First-principles data

Q: What does r²SCAN+U give for Li₃CrO₄ [P2₁2₁2₁, no. 19]?
A: The ⟨V_Bader⟩(Li) is 3.1 Å3, the ⟨V_Bader⟩(Cr) is 7.5 Å3 and the ⟨V_Bader⟩(O) is 17.1 Å3.

Q: What does r2SCAN give for Pd₂Cu₃Au [Cmmm, no. 65]?
A: The ⟨V_Bader⟩(Pd) is 15.7 Å3, the ⟨V_Bader⟩(Cu) is 10.9 Å3 and the ⟨V_Bader⟩(Au) is 17.7 Å3.

Task: estimate the r2SCAN result for CaMg₆Ag₄ [P-6m2, no. 187].
Answer: ⟨V_Bader⟩(Ca) 17.2 Å3, ⟨V_Bader⟩(Mg) 8.5 Å3 and ⟨V_Bader⟩(Ag) 42.1 Å3

Q: What does r2SCAN give for V₂Sb [I4/mmm, no. 139]?
A: The ⟨V_Bader⟩(V) is 12.9 Å3 and the ⟨V_Bader⟩(Sb) is 28.9 Å3.

Task: estimate the r2SCAN result for CaSc₂Ni₉ [R-3m, no. 166].
Answer: ⟨V_Bader⟩(Ca) 11.9 Å3, ⟨V_Bader⟩(Sc) 10.7 Å3 and ⟨V_Bader⟩(Ni) 14.0 Å3

Q: What does r2SCAN give for MnPd6Zn3 [P21/m]?
A: The ⟨V_Bader⟩(Mn) is 11.5 Å3, the ⟨V_Bader⟩(Pd) is 16.5 Å3 and the ⟨V_Bader⟩(Zn) is 11.0 Å3.

Q: What does r2SCAN give for WCrSi₄ [P4/mmm, no. 123]?
A: The ⟨V_Bader⟩(W) is 14.8 Å3, the ⟨V_Bader⟩(Cr) is 10.4 Å3 and the ⟨V_Bader⟩(Si) is 12.6 Å3.

Task: estimate the r2SCAN result for AgCuZrSe3 [Cmcm].
Answer: ⟨V_Bader⟩(Ag) 19.7 Å3, ⟨V_Bader⟩(Cu) 12.9 Å3, ⟨V_Bader⟩(Zr) 13.4 Å3 and ⟨V_Bader⟩(Se) 26.5 Å3